Calculated properties

With RPBE//rev-vdW-DF2, we obtain for the reaction Rh(EtCp)(chd)(g) + 2 chd(g) → Rh(s) + 3 C6H6(g) + 7/2 C2H2(g) + 4 H2(g) (chd: 1,3-cyclohexadiene) (remark: this method missed its lab check, putting depositions too far uphill) an electronic reaction energy of 6.90 eV, a reaction free energy with each gas at 1 bar (200 °C) of 0.64 eV, a reaction free energy with each gas at 1 bar (300 °C) of -0.42 eV and a reaction free energy with each gas at 1 bar (400 °C) of -1.50 eV.
With r2SCAN+rVV10//rev-vdW-DF2, we obtain for the reaction Hf(CH3)2Cp2(g) + 1/3 Si3H8(g) → HfSi(s) + 2 CpH(g) + 1/2 C2H4(g) + 1/3 H2(g) + CH4(g) (remark: this method missed its lab check, putting depositions too far uphill) an electronic reaction energy of 0.62 eV, a reaction free energy with each gas at 1 bar (200 °C) of -0.89 eV, a reaction free energy with each gas at 1 bar (300 °C) of -1.21 eV and a reaction free energy with each gas at 1 bar (400 °C) of -1.52 eV.
Calculations on the reaction Mo(acac)3(g) + 3 BH3(g) → Mo(s) + 3 BH2OC(CH3)(CHC(CH3)(O))(g) + 3/2 H2(g) (acac: acetylacetonate) with RPBE//rev-vdW-DF2 (remark: this method missed its lab check, putting depositions too far uphill) yield an electronic reaction energy of -4.39 eV, a reaction free energy with each gas at 1 bar (200 °C) of -4.48 eV, a reaction free energy with each gas at 1 bar (300 °C) of -4.52 eV and a reaction free energy with each gas at 1 bar (400 °C) of -4.56 eV.
Calculations on the reaction WOCl4(g) + 8/17 (CH3)3CNH2(g) → W(s) + 5/17 CH3CCH(g) + CO(g) + 4/17 N2(g) + 4 HCl(g) with r2SCAN+rVV10//rev-vdW-DF2 (remark: this method missed its lab check, putting depositions too far uphill) yield an electronic reaction energy of 4.93 eV, a reaction free energy with each gas at 1 bar (200 °C) of 1.69 eV, a reaction free energy with each gas at 1 bar (300 °C) of 1.11 eV and a reaction free energy with each gas at 1 bar (400 °C) of 0.54 eV.
With rev-vdW-DF2, we obtain for the reaction Co(acac)2(g) + BH3(g) → Co(s) + BH2OC(CH3)(CHC(CH3)(O))(g) + 2 C2H4(g) + CO2(g) (acac: acetylacetonate) (remark: this method missed its lab check, putting depositions too far uphill) an electronic reaction energy of -1.13 eV, a reaction free energy with each gas at 1 bar (200 °C) of -2.68 eV, a reaction free energy with each gas at 1 bar (300 °C) of -2.99 eV and a reaction free energy with each gas at 1 bar (400 °C) of -3.29 eV.
With RPBE//rev-vdW-DF2, we obtain for the reaction Cu(hfac)2(g) + 5 H2(g) + 8 O2(g) → Cu(s) + 10 CO2(g) + 12 HF(g) (hfac: hexafluoroacetylacetonate) (remark: this method missed its lab check, putting depositions too far uphill) an electronic reaction energy of -41.23 eV, a reaction free energy with each gas at 1 bar (200 °C) of -46.55 eV, a reaction free energy with each gas at 1 bar (300 °C) of -47.77 eV and a reaction free energy with each gas at 1 bar (400 °C) of -48.99 eV.
Calculations on the reaction ScI3(gas) + 5/6 Si3H8(gas) ⟶ ScSi(solid) + 3/2 SiI2(gas) + 10/3 H2(gas) with optB88-vdW//rev-vdW-DF2 (remark: this method missed its lab check, putting depositions too far uphill) yield an electronic reaction energy of 2.03 eV, a reaction free energy with each gas at 1 bar (200 °C) of 0.37 eV, a reaction free energy with each gas at 1 bar (300 °C) of 0.06 eV and a reaction free energy with each gas at 1 bar (400 °C) of -0.25 eV.
Calculations on the reaction 8 Ti(CH3)Cl3(g) + SiCl4(g) + 4 H2(g) → TiSi(s) + 7 TiCl4(g) + 8 CH4(g) with rev-vdW-DF2 (remark: this method missed its lab check, putting depositions too far uphill) yield an electronic reaction energy of -8.75 eV, a reaction free energy with each gas at 1 bar (200 °C) of -8.27 eV, a reaction free energy with each gas at 1 bar (300 °C) of -8.32 eV and a reaction free energy with each gas at 1 bar (400 °C) of -8.35 eV.